First-principles data

Calculations on BaRhIrSb2 (space group I-4m2) with r2SCAN+rVV10 yield a principal component of the electric field gradient at the iridium site of 1.97 ×10²¹ V/m² and an Ir-site field-gradient asymmetry parameter of 0.00.
With HSE06+SOC, we obtain for hole carriers in Pd3Cs2S4 (space group Fmmm) a S at carrier concentration 1e+18 cm⁻³ and T = 600 K of 737 μV/K, a S at carrier concentration 1e+19 cm⁻³ and T = 600 K of 538 μV/K, a S at carrier concentration 1e+20 cm⁻³ and T = 600 K of 340 μV/K and a S at carrier concentration 1e+21 cm⁻³ and T = 600 K of 140 μV/K.
Calculations on MnAgS2 (space group C2/m) with r2SCAN+SOC yield a m_orb(Mn) for M ∥ b of -0.002 Bohr magnetons and a μ_orb of Mn (spins ∥ [1 0 0.88]) of 0.004 Bohr magnetons.
With r2SCAN+rVV10 with HSE06 band edges, we obtain for a Pb2ZrTiO6 (100) [perovskite (110)]/LaLuO3 (100) junction (remark: this method missed its lab check) a band offset CBM(Pb2ZrTiO6) − CBM(LaLuO3) of -2.71 eV.
Calculations on n-type conduction in orthorhombic Sr2Si with r2SCAN+SOC (remark: The undoped crystal's own electrons and holes change the coefficient by 10 μV/K or more up to 10¹⁹ per cm³ at 900 K, and the second set's often at heavier doping and lower temperature too. Those values hang on the gap, and on giving electrons and holes the same relaxation time. r2SCAN usually makes a gap too narrow) yield a largest ratio of power factor to scattering time at 600 K with a thermopower of at least 100 μV/K in magnitude of 9.5 ×10¹⁰ W/(m K² s).
With DD-RSH-CAM, we obtain for antisite vanadium on the La sublattice in LaV2O9I (space group Pbcm) a (+/0) CTL above the VBM of 2.12 eV.
With BEEF-vdW, we obtain for MgCu2 (space group Fd-3m) an elastic tensor component C33 of 117 GPa, an elastic tensor component C44 of 42.0 GPa and an elastic tensor component C66 of 42.0 GPa. As measured, it has a C44 of 42.3 GPa.
Calculations on IrCo2La6 (space group P-31m) with r2SCAN+rVV10 yield an Ir-site field-gradient asymmetry parameter of 0.00, a magnitude of CQ(Ir) of 91.4 MHz and an Ir NQR frequency ν_NQR (highest line) of 45.7 MHz.
With HSE06, we obtain for RhAgRbCl6 (space group P312) a calculated electronic band gap of 0.6 eV.
Calculations on Y3Pt2Au (space group Cmmm) with r²SCAN yield a principal component of the electric field gradient at the gold site of -3.50 ×10²¹ V/m², an Au-site field-gradient asymmetry parameter of 0.77, a magnitude of CQ(Au) of 46.3 MHz and an Au NQR frequency ν_NQR (highest line) of 25.3 MHz.
With r²SCAN, we obtain for AgK6F12 (space group R-3) a calculated Eg (direct) of 0.42 eV.
Calculations on an a-Al0.7Si0.3O1.2N0.3 gate dielectric on GaN with r2SCAN with hybrid band edges (remark: a learned potential made the glass; this method missed its lab check) yield a valence band offset (VBO, barrier for holes) of 0.717 eV.
With r²SCAN, we obtain for Ti2SrO5 (space group C2) an O a-axis RMS displacement at 298 K of 0.095 angstrom, a root-mean-square displacement of oxygen atoms along b at 298 K of 0.088 angstrom and a root mean square atomic displacement (O, ∥ c, 298 K) of 0.093 angstrom.
Calculations on Fm-3m PbS(100) on I4/mcm KN3(001) with r2SCAN+rVV10 with HSE06 band edges (remark: this method missed its lab check) yield a band offset CBM(PbS) − CBM(KN3) of -2.66 eV.
With r2SCAN+rVV10, we obtain for Zn2TeSe (space group Cm) a Se a-axis RMS displacement at 298 K of 0.099 angstrom, a root-mean-square displacement of selenium atoms along b at 298 K of 0.101 angstrom and a root mean square atomic displacement (Se, ∥ c, 298 K) of 0.104 angstrom.
With r2SCAN+SOC, we obtain for AuPtMn2Sb2 (space group R3m) an anisotropy constant K of 0.23 MJ/m³, a MCA energy of 0.090 meV per magnetic atom, a magnetocrystalline anisotropy field μ₀H_A of 0.69 T, a magnetic hardness parameter κ of 0.64 and a theoretical limit of the magnetic energy product (BH)_max of 140 kJ/m³.
Calculations on Na4CrO4 (space group P-1) with r2SCAN+SOC yield a μ_orb of Cr (spins ∥ [−0.55 1 0.06]) of -0.027 Bohr magnetons and a Cr orbital moment for magnetization along [4 1 −2] of -0.026 Bohr magnetons.
Calculations on the C_O defect in WSrON2 (space group P1) (at (0.25, 0.75, 0.27), Wyckoff 1a) with r2SCAN with HSE06 band edges yield a FWHM at room temperature of the luminescence from hole capture by a centre of charge -2 of 0.43 eV.
With HSE06+SOC, we obtain for n-type conduction in Pb3Li8 (space group R-3m) a S at carrier concentration 1e+20 cm⁻³ and T = 900 K of 5 μV/K.
With r2SCAN+SOC, we obtain for PbCdK2 (space group Cmcm) (remark: The undoped crystal's own electrons and holes change the coefficient by 10 μV/K or more up to 10¹⁸ per cm³ at 300 K, up to 10¹⁹ at 600 K and up to 10²⁰ at 900 K, and the second set's often at heavier doping and lower temperature too. Those values hang on the gap, and on giving electrons and holes the same relaxation time. r2SCAN usually makes a gap too narrow. HSE06 gives these bands a gap of 0.36 eV) a Seebeck coefficient S (undoped, DOS scattering, 300 K) of -384 μV/K and a Seebeck coefficient S (undoped, DOS scattering, 600 K) of -233 μV/K.
With r2SCAN+rVV10, we obtain for RuKBr5 (space group P-1) a K-site field-gradient asymmetry parameter of 0.27.
With r2SCAN+rVV10 and r2SCAN, we obtain for Bi2Ca2Ba2Se (space group I4/mmm) a hole polaron effective mass of 0.79 m0.
With r²SCAN, we obtain for the 197Au Mössbauer spectrum of MgAgAu2 (space group Pmmn) a quadrupole splitting ΔEQ of Au of -0.70 mm/s, a principal component of the electric field gradient at the gold site of -6.62 ×10²¹ V/m² and an Au-site field-gradient asymmetry parameter of 0.13.
Calculations on Ir4Rh2RuFe (space group P4/mmm) with r2SCAN+SOC yield an anisotropy constant K of 2.60 MJ/m³ and a MCA energy of 1.8 meV per magnetic atom.